Computed values

formula, space group, theory, result
BeF₆KTl, "P2₁/m, No. 11", r2SCAN meta-GGA, occupation n_3p per K atom 6.0; normalized first moment of the occupied K 3p projected density of states about the VBM -8.94 eV; occupation n_6s per Tl atom 0.6; normalized first moment of the occupied Tl 6s projected density of states about the VBM -4.60 eV; occupation n_6p per Tl atom 0.5; normalized first moment of the occupied Tl 6p projected density of states about the VBM -2.52 eV
CaGe₂In₃La₂Pd, "Amm2, No. 38", r2SCAN meta-GGA, occupation n_5s per In atom 1.1; occupied In 5s band center relative to the Fermi level -5.78 eV; occupation n_5p per In atom 2.1; occupied In 5p band center relative to the Fermi level -2.91 eV; occupation n_4s per Ge atom 1.4; occupied Ge 4s band center relative to the Fermi level -8.47 eV
CuGd₃In₂Mg₃, "P6̄2m, No. 189", r2SCAN meta-GGA, occupation n_5s per In atom 1.3; occupied In 5s band center relative to the Fermi level -5.56 eV; occupation n_5p per In atom 2.9; occupied In 5p band center relative to the Fermi level -1.50 eV
Na₃O₈PdSc₃, "R3̄m, No. 166", r2SCAN meta-GGA, occupation n_4d per Pd atom 7.9; normalized first moment of the occupied Pd 4d projected density of states about the VBM -3.40 eV; occupation n_3d per Sc atom 1.2; normalized first moment of the occupied Sc 3d projected density of states about the VBM -2.56 eV; occupation n_2p per O atom 5.0; normalized first moment of the occupied O 2p projected density of states about the VBM -2.09 eV
Fe₃O₈VZn₂, "C2/m, No. 12", r²SCAN+U, occupation n_2p per O atom 5.2; normalized first moment of the occupied O 2p projected density of states about the VBM -4.29 eV
In₄Mg₄Sn, "I4/mmm, No. 139", r2SCAN meta-GGA, occupation n_5s per In atom 1.4; occupied In 5s band center relative to the Fermi level -5.09 eV; occupation n_5p per In atom 2.4; occupied In 5p band center relative to the Fermi level -3.25 eV; occupation n_5s per Sn atom 1.7; occupied Sn 5s band center relative to the Fermi level -7.13 eV
CoF₈Sb₂, "C2/m, No. 12", r²SCAN+U+rVV10, occupation n_2p per F atom 5.6; normalized first moment of the occupied F 2p projected density of states about the VBM -3.90 eV
WMnRh2, I4/mmm, r2SCAN meta-GGA, occupation n_5d per W atom 4.9; occupied W 5d band center relative to the Fermi level -3.10 eV; occupation n_3d per Mn atom 5.6; occupied Mn 3d band center relative to the Fermi level -2.79 eV; occupation n_4d per Rh atom 8.3; occupied Rh 4d band center relative to the Fermi level -3.25 eV
LiMnAs2O7, P1, r²SCAN+U, occupation n_3d per Mn atom 4.9; normalized first moment of the occupied Mn 3d projected density of states about the VBM -3.54 eV; occupation n_4s per As atom 0.5; normalized first moment of the occupied As 4s projected density of states about the VBM -9.56 eV; occupation n_4p per As atom 1.2; normalized first moment of the occupied As 4p projected density of states about the VBM -5.66 eV
C₅H₅CuN₃O₆, "C2/c, No. 15", r²SCAN+rVV10, occupation n_3d per Cu atom 9.2; normalized first moment of the occupied Cu 3d projected density of states about the VBM -2.11 eV; occupation n_2p per C atom 2.2; normalized first moment of the occupied C 2p projected density of states about the VBM -5.84 eV; occupation n_2p per O atom 4.7; normalized first moment of the occupied O 2p projected density of states about the VBM -3.83 eV
C₁₂H₁₂CoN₁₀O₂, "P2₁/c, No. 14", r²SCAN+rVV10, occupation n_3d per Co atom 7.2; normalized first moment of the occupied Co 3d projected density of states about the VBM -1.72 eV; occupation n_2p per C atom 2.5; normalized first moment of the occupied C 2p projected density of states about the VBM -5.65 eV; occupation n_2p per O atom 5.1; normalized first moment of the occupied O 2p projected density of states about the VBM -5.17 eV
ClCuSeTe, "P2₁/c, No. 14", r²SCAN+rVV10, occupation n_4p per Se atom 4.3; normalized first moment of the occupied Se 4p projected density of states about the VBM -3.56 eV; occupation n_3p per Cl atom 5.6; normalized first moment of the occupied Cl 3p projected density of states about the VBM -3.58 eV
Sr2Rh4SnGe3, P-4m2, r2SCAN meta-GGA, occupation n_4s per Ge atom 1.5; occupied Ge 4s band center relative to the Fermi level -9.13 eV; occupation n_4p per Ge atom 2.9; occupied Ge 4p band center relative to the Fermi level -3.44 eV
GaGeY, "Cc, No. 9", r2SCAN meta-GGA, occupation n_4d per Y atom 2.2; occupied Y 4d band center relative to the Fermi level -2.79 eV; occupation n_4s per Ga atom 1.0; occupied Ga 4s band center relative to the Fermi level -7.99 eV; occupation n_4p per Ga atom 2.2; occupied Ga 4p band center relative to the Fermi level -4.21 eV
FeGa₂La, "Cmmm, No. 65", r2SCAN meta-GGA, occupation n_4s per Ga atom 1.2; occupied Ga 4s band center relative to the Fermi level -6.46 eV; occupation n_4p per Ga atom 2.3; occupied Ga 4p band center relative to the Fermi level -2.34 eV
ordered SnTe₀.₇₅Se₀.₂₅, "Cmmm, No. 65", r²SCAN+rVV10, occupation n_5s per Sn atom 1.9; occupied Sn 5s band center relative to the Fermi level -6.66 eV; occupation n_5p per Sn atom 1.9; occupation n_5s per Te atom 1.8; occupied Te 5s band center relative to the Fermi level -11.88 eV; occupation n_5p per Te atom 4.3
CoF₆Li₆O, "C2/m, No. 12", r²SCAN+U, occupation n_3d per Co atom 7.2; normalized first moment of the occupied Co 3d projected density of states about the VBM -2.86 eV; occupation n_2p per O atom 5.3; normalized first moment of the occupied O 2p projected density of states about the VBM -3.51 eV; occupation n_2p per F atom 5.8; normalized first moment of the occupied F 2p projected density of states about the VBM -5.20 eV
B₄RuU, "Cmmm, No. 65", r2SCAN meta-GGA, occupation n_6d per U atom 2.6; occupied U 6d band center relative to the Fermi level -4.65 eV; occupation n_5f per U atom 2.8; occupied U 5f band center relative to the Fermi level -1.05 eV; occupation n_4d per Ru atom 6.9; occupied Ru 4d band center relative to the Fermi level -3.54 eV
Ge₆La₁₁Ni₄, "C2/m, No. 12", r2SCAN meta-GGA, occupation n_5d per La atom 2.1; occupied La 5d band center relative to the Fermi level -1.77 eV; occupation n_4f per La atom 0.2; occupied La 4f band center relative to the Fermi level -1.32 eV; occupation n_3d per Ni atom 8.8; occupied Ni 3d band center relative to the Fermi level -1.81 eV
In9GaBi2, P4/mmm, r2SCAN meta-GGA, occupation n_4p per Ga atom 1.7; occupied Ga 4p band center relative to the Fermi level -3.49 eV; occupation n_6s per Bi atom 1.8; occupied Bi 6s band center relative to the Fermi level -10.62 eV; occupation n_6p per Bi atom 3.0; occupied Bi 6p band center relative to the Fermi level -2.80 eV
Ni₂PtTe₆, "C2/m, No. 12", r²SCAN+rVV10, occupation n_3d per Ni atom 8.8; occupied Ni 3d band center relative to the Fermi level -2.57 eV; occupation n_5d per Pt atom 8.8; occupied Pt 5d band center relative to the Fermi level -4.26 eV; occupation n_5s per Te atom 1.9; occupied Te 5s band center relative to the Fermi level -11.86 eV
Cu₂Ge₂Yb, "I4/mmm, No. 139", r2SCAN meta-GGA, occupation n_4s per Ge atom 1.3; occupied Ge 4s band center relative to the Fermi level -9.17 eV; occupation n_4p per Ge atom 3.2; occupied Ge 4p band center relative to the Fermi level -3.36 eV
Sr2CuGa3Sn4, P-4m2, r2SCAN meta-GGA, occupation n_3d per Cu atom 9.8; occupied Cu 3d band center relative to the Fermi level -2.97 eV; occupation n_4s per Ga atom 1.2; occupied Ga 4s band center relative to the Fermi level -6.75 eV; occupation n_4p per Ga atom 2.3; occupied Ga 4p band center relative to the Fermi level -3.81 eV
Ba2Au3Ga4Bi, P-4m2, r2SCAN meta-GGA, occupation n_4p per Ga atom 2.4; occupied Ga 4p band center relative to the Fermi level -2.89 eV; occupation n_6s per Bi atom 1.7; occupied Bi 6s band center relative to the Fermi level -11.14 eV; occupation n_6p per Bi atom 3.4; occupied Bi 6p band center relative to the Fermi level -3.56 eV
Ga₂In₅Mg₅, "C2/m, No. 12", r2SCAN meta-GGA, occupation n_5s per In atom 1.4; occupied In 5s band center relative to the Fermi level -5.26 eV; occupation n_5p per In atom 2.5; occupied In 5p band center relative to the Fermi level -3.26 eV; occupation n_4s per Ga atom 1.5; occupied Ga 4s band center relative to the Fermi level -5.48 eV
ZnSnSi2O6, C2/c, r2SCAN meta-GGA, occupation n_3p per Si atom 0.9; normalized first moment of the occupied Si 3p projected density of states about the VBM -6.00 eV; occupation n_2p per O atom 5.2; normalized first moment of the occupied O 2p projected density of states about the VBM -4.24 eV
In₃PtSr, "Pnma, No. 62", r2SCAN meta-GGA, occupation n_5d per Pt atom 9.1; occupied Pt 5d band center relative to the Fermi level -3.44 eV; occupation n_5s per In atom 1.2; occupied In 5s band center relative to the Fermi level -5.55 eV; occupation n_5p per In atom 2.2; occupied In 5p band center relative to the Fermi level -2.89 eV
Ni₆TiZn, "P4/mmm, No. 123", r2SCAN meta-GGA, occupation n_3d per Ti atom 3.0; occupied Ti 3d band center relative to the Fermi level -2.74 eV; occupation n_3d per Ni atom 8.9; occupied Ni 3d band center relative to the Fermi level -2.04 eV; occupation n_3d per Zn atom 10; occupied Zn 3d band center relative to the Fermi level -7.27 eV
BBaF₃O, "P2₁/c, No. 14", r2SCAN meta-GGA, occupation n_2p per F atom 5.7; normalized first moment of the occupied F 2p projected density of states about the VBM -2.62 eV
CoMgO₄Sn, "Imma, No. 74", r²SCAN+U, occupation n_2p per O atom 5.2; normalized first moment of the occupied O 2p projected density of states about the VBM -3.35 eV
LaNi₁₀Zr, "Pmmm, No. 47", r2SCAN meta-GGA, occupation n_3d per Ni atom 8.8; occupied Ni 3d band center relative to the Fermi level -2.04 eV
K4RuO5, C2, r2SCAN meta-GGA, occupation n_3p per K atom 5.9; normalized first moment of the occupied K 3p projected density of states about the VBM -13.31 eV; occupation n_4d per Ru atom 5.4; normalized first moment of the occupied Ru 4d projected density of states about the VBM -5.03 eV; occupation n_2p per O atom 5.0; normalized first moment of the occupied O 2p projected density of states about the VBM -2.68 eV